{"compound": "B2 AlCo", "space_group": "Pm3̄m, No. 221", "method": "DFT-PBEsol", "D(E) averaged from about 0.2 eV below to about 0.2 eV above EF [states/eV per atom]": 0.424, "mean magnitude of the group velocity on the Fermi surface [10⁵ m/s]": 3.221, "shear modulus (VRH average) [GPa]": 118.8, "E_Hill [GPa]": 296.1, "stiffness matrix element C11 [GPa]": 303.6, "stiffness matrix element C12 [GPa]": 139.5, "experiment": "Young's modulus = 294 GPa (B2)"}
{"compound": "HfTi₂CN₂", "space_group": "I4mm, No. 107", "system": "+2.4% (001) biaxial strain, out-of-plane dimension fixed", "method": "DFT-PBEsol", "D(E) averaged from about 0.2 eV below to about 0.2 eV above EF [states/eV per atom]": 0.355, "ΔE vs. the undeformed cell [meV/atom]": 24.91, "direction-averaged in-plane stress σip (positive for tension) [GPa]": 15.35}
{"compound": "PdNi2", "space_group": "P63/mmc", "method": "DFT-PBEsol", "D(E) averaged from about 0.2 eV below to about 0.2 eV above EF [states/eV per atom]": 2.023, "electron spin polarization in an energy window around EF [%]": -80.10, "largest atomic spin magnetic moment [μB]": 0.834}
{"compound": "CrMo₃N₄", "space_group": "P2/m, No. 10", "method": "DFT-PBEsol", "remark": "doubtful", "D(E) averaged from about 0.2 eV below to about 0.2 eV above EF [states/eV per atom]": 0.525}